Calculated properties

P6_3mc ZnS, no applied stress or strain by r2SCAN (remark: not checked against measurements) -> kt² 0.2 %
w-Al₀.₆₇Sc₀.₃₃N:Ga with Ga at 8.33% of cation sites, (0001) film, equibiaxial strain +3%, one SQS realization, cell contents Al₂₈Sc₁₆Ga₄N₄₈ by PBEsol (remark: the same calculation in r2SCAN+rVV10 missed its lab check) -> kt² 44.3 %
zinc- and tin-codoped wurtzite AlN, with 8.33% and 8.33% of cation sites occupied, respectively, zero pressure, one Al₄₀Zn₄Sn₄N₄₈ SQS by r2SCAN+rVV10 (remark: this method missed its lab check) -> kt² 7.1 %
w-Al₀.₇₅Sc₀.₂₅N:In with In at 16.7% of cation sites, zero pressure, one Al₂₈Sc₁₂In₈N₄₈ SQS by HSE06 (remark: the same calculation in r2SCAN+rVV10 missed its lab check) -> kt² 12.4 %
wurtzite AlN with Sr on 4.17% of the cation sites and Zr on 4.17% of the cation sites, stress-free, one quasi-random Al44Sr2Zr2N48 cell by r2SCAN+rVV10 (remark: this method missed its lab check) -> kt² 8.1 %
w-Ga₀.₇₅Sc₀.₂₅N:Lu with Lu at 16.7% of cation sites, zero pressure, one Ga₂₈Sc₁₂Lu₈N₄₈ SQS by PBEsol (remark: not checked against measurements) -> kt² 18.1 %
wurtzite Al0.67Sc0.33N with Mg on 2.08% of the cation sites and Ti on 2.08% of the cation sites, stress-free, one quasi-random Al30Sc16TiMgN48 cell by r2SCAN+rVV10 (remark: this method missed its lab check) -> kt² 22.9 %
wurtzite GaN with Zn on 4.17% of the cation sites and Hf on 4.17% of the cation sites, stress-free, one quasi-random Ga44Zn2Hf2N48 cell by PBEsol (remark: not checked against measurements) -> kt² 1.9 %
w-Al₀.₆₇Sc₀.₃₃N:Y with Y at 8.33% of cation sites, zero pressure, one Al₂₈Sc₁₆Y₄N₄₈ SQS by PBEsol (remark: the same calculation in r2SCAN+rVV10 missed its lab check) -> kt² 25.4 %
w-GaN:B with B at 2.08% of cation sites, zero pressure, one Ga₄₇BN₄₈ SQS by r2SCAN+rVV10 (remark: not checked against measurements) -> kt² 1.5 %
wurtzite AlN with Cr on 4.17% of the cation sites, stress-free, one quasi-random Al46Cr2N48 cell by HSE06 (remark: the same calculation in r2SCAN+rVV10 missed its lab check) -> kt² 8.4 %
AlN (wurtzite), Sc content 33.3% of all cation sites, Sc in alternate (0001) layers only, Al₃₂Sc₁₆N₄₈ periodic cell, no epitaxial constraint, relaxed lattice by HSE06 (remark: the same calculation in r2SCAN+rVV10 missed its lab check) -> kt² 14.1 %
sodium- and gallium-codoped wurtzite ZnO, with 8.33% and 8.33% of cation sites occupied, respectively, zero pressure, one Zn₄₀Na₄Ga₄O₄₈ SQS by r2SCAN+rVV10 (remark: not checked against measurements) -> kt² 10.3 %
wurtzite Al0.75Sc0.25N with Mg on 6.25% of the cation sites and compensating vacancies on 2.08% of the N sites, stress-free, one quasi-random Al33Sc12Mg3N47 cell by HSE06 (remark: the same calculation in r2SCAN+rVV10 missed its lab check) -> kt² 19.5 %
magnesium- and germanium-codoped wurtzite AlN, with 4.17% and 4.17% of cation sites occupied, respectively, zero pressure, one Al₄₄Mg₂Ge₂N₄₈ SQS by PBEsol (remark: the same calculation in r2SCAN+rVV10 missed its lab check) -> kt² 7.4 %
calcium- and hafnium-codoped wurtzite GaN, with 16.7% and 16.7% of cation sites occupied, respectively, zero pressure, one Ga₃₂Ca₈Hf₈N₄₈ SQS by r2SCAN+rVV10 (remark: not checked against measurements) -> kt² 7.1 %